Computed values

Crystal  Space group  Case  Theory  Remark  Result  experiment
HfRh2Co  No. 123  neutral Rh-on-Hf antisite defect (RhHf), 32-atom simulation cell  PBEsol+DMFT  -  largest long-lived d-shell local moment in the paramagnetic state 1.326 μ_B; highest instantaneous on-site magnetic moment of the d electrons 1.806 μ_B  -
Hf10MoWCu4  No. 65  -  MACE-MPA-0 (machine-learned potential)  doubtful: it relaxed to a cell whose proportions differ from the given one's by over 8%  E_form -0.03 eV atom⁻¹  -
Zr7C3N4  No. 8  neutral Zr vacancy (VZr) (site 1 of 7), 42-atom supercell, elemental reference states  r2SCAN meta-GGA  -  formation energy E_f 5.98 eV  -
InGa2Al3P6  P-4m2  neutral P-on-Al antisite (site 2 of 2), 24-atom cell, from the pure elements  r2SCAN+D3(BJ)-ATM  -  formation energy E_f 3.44 eV  -
V3IrRh  No. 65  -  r2SCAN meta-GGA  -  volume 13.6 A^3/atom  -
AgGaP2S6  No. 5  atomically thin sheet, 1-layer slab  PET-OMat-S+D3(BJ) (machine-learned potential)  -  cleavage energy Ecl 0.30 J m⁻²  -
Ag3Cu4(010) surface  No. 8  6.9 Å thick film  HSE06 hybrid DFT  -  near-Fermi-level density of states (DOS, window half-width ≈ 0.2 eV) 0.225 states/eV per atom  -
NiCu2Sn4  R-3m  (10-11) surface, 10.8 Å film  HSE12s  -  WF 4.40 eV  -
Al2PAs  Pca21  -  SCAN  doubtful: it includes the strain energy of another functional's geometry  E_form -0.49 eV atom⁻¹  -
zinc selenide (ZnSe)  No. 59  (010) facet, 12.3 Å thick film  SCAN+rVV10  doubtful: it includes the strain energy of another functional's geometry  surface formation energy 0.31 J m⁻²  ZnSe (F-43m): surface energy 0.6 J/m² ((110) face, fracture energy, fracture experiments)
Sr4HfCoO8  No. 65  neutral Sr vacancy (VSr) (site 1 of 2), 28-atom supercell, elemental reference states  HSE06 hybrid DFT  -  formation energy E_f 8.68 eV  -
LaNi4Cu  No. 216  Ag-for-Cu substitution (AgCu), sublattice concentration 1/4  rMS-RPBEl  doubtful: it includes the strain energy of another functional's geometry  substitution energy -0.15 eV  -
kesterite-type Cu2ZnGeTe4  -  Zr-for-Zn substitution (ZrZn), sublattice concentration 1/4  DFT (PBEsol)  -  substitution energy 0.27 eV  -
Fe4CoB2Si  No. 69  P-for-B substitution (PB), sublattice concentration 1/8  r2SCAN meta-GGA  -  a 7.915 Å; unit-cell parameter b 7.817 Å; lattice parameter c 10.22 Å; average distance from the impurity site to the 9 nearest atoms 2.229 Å; per-atom volume change ΔV/V0 1.943 %  -
Pb4CdTeSSe3  No. 6  -  PET-OMat-S (machine-learned potential)  -  volume 29.5 A^3/atom  -
HfTiSi  No. 129  -  r2SCAN+SOC  -  near-Fermi-level density of states (DOS, window half-width ≈ 0.2 eV) 0.777 states/eV per atom  -
Zr3Ti2Pt3  No. 193  neutral Pt vacancy (VPt), 32-atom simulation cell  mTASK  -  near-Fermi-level density of states (DOS, window half-width ≈ 0.4 eV) 0.805 states/eV per atom  -
Ca4Co3NiO4  No. 69  -  HSE06 hybrid DFT  -  magnetic moment 0.25 μB/atom  -
Pt2AuTe3(0001) surface  No. 164  5.1 Å thick film  HSE06 hybrid DFT  -  electron affinity χ 4.97 eV  -
IrIn6  No. 123  -  r2SCAN meta-GGA  -  a 4.585 Å; lattice parameter c 8.025 Å  -
Pd9Au2Ag  P4/mmm  -  PET-OMAD-S (machine-learned potential)  -  elastic tensor component C44 64.27 GPa; νH 0.386  -
InGa3N2As2(11-20) surface  No. 160  9.1 Å thick film  DFT (PBEsol)  -  surface formation energy -0.02 J m⁻²  -
InGa3NAs3  Pm  neutral Ga vacancy (next to 4 As), 32-atom cell  HSEsol  -  near-Fermi-level density of states (DOS, window half-width ≈ 0.4 eV) 0.089 states/eV per atom  -
In3AlSb4(11-20) surface  No. 156  6.8 Å thick film  MS-B86bl  -  IP 4.93 eV  -